DFT results

Calculations on a near-interface O vacancy in SiO$_2$/Si$_3$N$_4$ (at a depth of 1.5 Å in amorphous SiO$_2$ from interface 1, 2-fold coordinated by Si) with hybrid DFT (HSE06) (remark: one site in one model; a metastable level; the carrier is trapped on other atoms nearby; not converged with the cell's size; this method missed its lab check; includes rebonding) yield an optical (vertical) transition level ε$_{opt}$(+2→+1) with respect to the valence band maximum of amorphous Si$_3$N$_4$ of 4.19 eV, a Franck-Condon shift in the final state of the +2 → +1 charge transition of 3.12 eV and an offset ΔQ of the potential energy minima in the configuration coordinate diagram, +2/+1 of 7.1 amu^½ Å.